Simulation summary

Formula & Functional & Remark & Grain-boundary energy, γGB [J/m2] \\
\hline
twin boundary parallel to (110) in β-phase Ga₂O₃ & DFT (PBEsol) & not checked against measurements; a lower structure may exist & 1.090 \\
Σ3 (112) symmetric tilt boundary with [11̄0] tilt axis in face-centered cubic copper & RPBE & the same calculation in r2SCAN missed its lab check & 0.533 \\